DFT results

| formula | case | method | remark | calculated bandgap energy (counting any defect levels) [eV] |
|---|---|---|---|---|
| Al-substituted Pbca ZrO₂ (antipolar orthorhombic), Al/(all cations) = 6.25%, compensating O vacancy site fraction = 1.56% | ε_xx = ε_yy = +2% referred to the polar phase's (111) plane, this phase's own lowest-energy orientation, one SQS realization, Zr₃₀Al₂O₆₃ | HSE06 on r²SCAN+rVV10 geometries | not checked against measurements | 5.16 |
| gallium–scandium co-doped tetragonal ZrO₂ (P42/nmc), on 3.12% and 3.12% of cation sites respectively, with 1.56% of O sites vacant as compensation | zero pressure, one Zr₃₀GaScO₆₃ SQS | HSE06 on r²SCAN+rVV10 geometries | not checked against measurements | 5.64 |